Calculated properties

According to RPBE//r2SCAN+rVV10, the removal of one surface atom as SiH4(g) on H-covered Si(100) at 10.2 H atoms/nm², starting from the clean p(2×2) buckled-dimer surface (1.18 nm² cell) (remark: not checked against measurements; a rebuilt layer, which a real surface needn't reach; an upper bound) has an energy of removal at the most favourable site found, using surface ligands where any are needed of 2.85 eV.
According to r2SCAN+rVV10, the removal of one surface atom as CuBr(g) on bare Cu(111) following bromine adsorption, 1.5 × 10¹⁴ cm⁻² Br added (0.66 nm² cell) (remark: not checked against measurements; an upper bound) has an energy of removal at the most favourable site found, using surface ligands where any are needed of 4.84 eV.
According to RPBE//r2SCAN+rVV10, the removal of one surface atom as SiF4(g) on Si<sub>0.5</sub>Ge<sub>0.5</sub>(100)-(2×1) surface with one Cl on each dimer atom, after F has replaced 4.9 Cl per nm² (1.23 nm² cell) (remark: not checked against measurements; a rebuilt layer, which a real surface needn't reach; an upper bound; one random arrangement of the alloy) has an energy of removal at the most favourable site found, using surface ligands where any are needed of 0.92 eV.
According to HSE06//r2SCAN+rVV10, the removal of one surface atom as HfF4(g) on F-substituted a-HfO<sub>2</sub> (initially bare, 2.5 O nm⁻² replaced, 2 F for each) (1.20 nm² cell) (remark: not checked against measurements; a rebuilt layer, which a real surface needn't reach; an upper bound; one patch of a glass that a learned potential made) has an energy of removal at the most favourable site found, using surface ligands where any are needed of 5.30 eV.
According to RPBE//r2SCAN+rVV10, the removal of one surface atom as AlF(g) on bare Al(111) following fluorine adsorption, 14.5 × 10¹⁴ cm⁻² F added (0.83 nm² cell) (remark: not checked against measurements; a rebuilt layer, which a real surface needn't reach; an upper bound) has an energy of removal at the most favourable site found, using surface ligands where any are needed of 1.58 eV.